Computed values

r2SCAN predicts that Zr2CSb (space group R-3m) has an unscreened free-electron (Drude) plasma energy of 4.83 eV, a minimum unscreened ħω_p over polarizations of 3.14 eV, a first (lowest) plasmon energy of 18.03 eV, a percentage of solar radiation absorbed by an opaque slab of 43 %, a light transmittance τ$_{v}$ of a 10 nm layer of 29 % and a width of the photon-energy range with hyperbolic dispersion of 0.00 eV.
r2SCAN gives YRh$_{2}$Cu$_{3}$ (space group P6/mmm, hexagonal) an unscreened free-electron (Drude) plasma energy of 4.23 eV, a minimum unscreened ħω_p over polarizations of 3.95 eV, a first (lowest) plasmon energy of 7.07 eV, a plasmonic quality factor −ε$_{1}$/ε$_{2}$ at 633 nm of 0.21, a percentage of solar radiation absorbed by an opaque slab of 35 % and a light transmittance τ$_{v}$ of a 10 nm layer of 22 %.
r2SCAN predicts that HfCu$_{4}$Zn$_{4}$ (space group I4/mmm, tetragonal) has an unscreened free-electron (Drude) plasma energy of 5.60 eV, a minimum unscreened ħω_p over polarizations of 4.32 eV, a first (lowest) plasmon energy of 11.76 eV, a plasmonic quality factor −ε$_{1}$/ε$_{2}$ at 633 nm of 0.25, a percentage of solar radiation absorbed by an opaque slab of 34 % and a light transmittance τ$_{v}$ of a 10 nm layer of 20 %.
r2SCAN gives Ti$_{4}$N$_{5}$ (space group I4/m, tetragonal) an unscreened free-electron (Drude) plasma energy of 3.58 eV, a minimum unscreened ħω_p over polarizations of 3.44 eV, a first (lowest) plasmon energy of 1.21 eV, a width of the transparent region above the plasmon frequency of 0.00 eV, a percentage of solar radiation absorbed by an opaque slab of 60 % and a light transmittance τ$_{v}$ of a 10 nm layer of 36 %.